Simulation summary

(dimethylamino)dimethyl(3,3,3-trifluoropropyl)silane adsorbed on methylated a-SiO$_2$ slab modeling SiOCH, bearing 2.8 Si-CH$_3$ groups and 1.4 OH groups per nm² (1.45 nm² supercell) was studied in transition-state theory on HSE06-D3(BJ)//r²SCAN+rVV10 (remark: not checked against measurements; one patch of a glass that a learned potential made; the slab may have a lower form), where its Arrhenius desorption activation energy of the intact molecule at 250 °C equals 0.86 eV, its common logarithm of k$_{des}$ in s⁻¹ for the molecularly adsorbed species leaving intact at 150 °C equals 8.6, its common logarithm of k$_{des}$ in s⁻¹ for the molecularly adsorbed species leaving intact at 250 °C equals 10.5, its common logarithm of k$_{des}$ in s⁻¹ for the molecularly adsorbed species leaving intact at 350 °C equals 11.9 and its common logarithm of k$_{des}$ in s⁻¹ for the molecularly adsorbed species leaving intact at 450 °C equals 12.8.